At the HSE06 level, Ga-site Zn complexed with Ga-site Fe in GaN (charge -1, spin 5/2, about Cs symmetry, nucleus: Ga with 4 N at 1.91 to 1.96 Å, 3.19 Å from the atom with the most spin, mean of 2 alike) (remark: the isotropic part lacks core polarization) shows an isotropic ⁶⁹Ga hyperfine coupling a of 5.91 MHz and an axial ⁶⁹Ga hyperfine coupling b (A∥ = a + 2b) of 0.86 MHz.